First-principles data

SnTiCs4Cl12 [P4/mmm, #123], at 1 gigapascals; DFT-PBEsol (remark: doubtful); hole mass (harmonic mean over directions): 2.083 m_e
AlBN2 [R3, #146]; PBE+D3(BJ); hole mass (harmonic mean over directions): 1.439 m_e
Ti2Si3C5 [P3m1, #156]; DFT-PBEsol; hole mass (harmonic mean over directions): 1.708 m_e
InScS3 [P63/mmc]; DFT (LDA); hole mass (harmonic mean over directions): 0.253 m_e
InGa3O6 [Cm], +4.5% biaxial strain in the (001) plane, other dimensions held; DFT-PBE (remark: doubtful); hole mass (harmonic mean over directions): 1.501 m_e
ZnCd2Se3 [Imm2, #44]; DFT-PBE; hole mass (harmonic mean over directions): 0.168 m_e
AlYN2 [C2/m, #12]; DFT-PBE (remark: doubtful); hole mass (harmonic mean over directions): 1.059 m_e
scandium niobate (ScNbO4) [Cmmm, #65], with the lattice vectors of YNbO4; mBJ; hole mass (harmonic mean over directions): 2.834 m_e